Computed values

Compound	Space group	Case	Theory	Result	experimental value
rutile MgF2	P42/mnm	at 300 K	r2SCAN	lattice thermal conductivity κL in the a direction 19 W/mK; κL along b 19 W/mK; κL,c 30 W/mK	thermal conductivity = 21 W/(m K) (single crystal, in the basal plane), thermal conductivity = 21 W/(m K) (rutile, single crystal, along c, 300 K)
ZnBeS2	P3m1	at 300 K	r2SCAN	50% thermal conductivity accumulation frequency at 100 nm grain size 113 cm^-1; 90% thermal conductivity accumulation frequency at 100 nm grain size 237 cm^-1	-
BaVOF4	Fdd2	-	r²SCAN+U and HSE06	elastic stiffness C11 89.6 GPa; elastic stiffness C12 31.6 GPa; elastic stiffness C13 30.1 GPa; elastic stiffness C22 92.6 GPa; elastic stiffness C23 35.4 GPa; elastic stiffness C33 103 GPa	-
LiCrCl4	Imma	-	r²SCAN+U	Li RMS displacement per axis at 298 K 0.165 angstrom; Cr RMS displacement per axis at 298 K 0.109 angstrom; Cl RMS displacement per axis at 298 K 0.125 angstrom	-